{"formula": "cubic ZnAgPd2", "sg": "No. 225", "case": "point defect Co_Pd, on 1 of 16 sublattice sites", "xc": "r2SCAN", "remark": "doubtful: the run may have ended in a false, metastable or unconverged electronic or spin state", "mean dopant–neighbour distance over the 8 closest atoms [angstrom]": 2.663, "relative change in volume per atom [%]": -0.583}
{"formula": "Heusler Co2FeGe", "case": "point defect Mg_Co, 25% Mg-doped", "xc": "PBEsol", "mean dopant–neighbour distance over the 8 closest atoms [angstrom]": 2.617, "relative change in volume per atom [%]": 5.909}
{"formula": "lanthanum zirconate pyrochlore", "case": "point defect Sc_La, on 1 of 8 sublattice sites", "xc": "HSE06", "remark": "doubtful: the result may have an error that comes from the set-up or the analysis", "mean dopant–neighbour distance over the 8 closest atoms [angstrom]": 2.545}
{"formula": "cubic hafnium(IV) nitride", "case": "point defect Rh_Hf, on 1 of 12 sublattice sites", "xc": "r2SCAN", "remark": "doubtful: the result may have an error that comes from the set-up or the analysis", "mean dopant–neighbour distance over the 8 closest atoms [angstrom]": 2.341}
{"formula": "triclinic CaGe2O5", "case": "point defect Nb_Ca, 16.7% Nb-doped", "xc": "r2SCAN", "remark": "doubtful: the result may have an error that comes from the set-up or the analysis", "mean dopant–neighbour distance over the 8 closest atoms [angstrom]": 2.399}
{"formula": "cubic iron monoaluminide", "sg": "No. 221", "case": "point defect Cu_Fe, on 1 of 16 sublattice sites", "xc": "r2SCAN", "remark": "doubtful: the cells may differ in a second way, such as a distortion that only some of them made, so their differences needn't come from the stated change", "mean dopant–neighbour distance over the 8 closest atoms [angstrom]": 2.564}
{"formula": "tetragonal PbTiO3", "sg": "P4mm", "case": "Sc substituting for Pb, 1 in 8", "xc": "r2SCAN", "remark": "doubtful: the result may have an error that comes from the set-up or the analysis", "mean dopant–neighbour distance over the 8 closest atoms [angstrom]": 2.417}
{"formula": "fluorite-type cobalt disilicide", "sg": "No. 225", "case": "point defect Cr_Co, on 1 of 8 sublattice sites", "xc": "r2SCAN", "mean dopant–neighbour distance over the 8 closest atoms [angstrom]": 2.428, "relative change in volume per atom [%]": 1.437}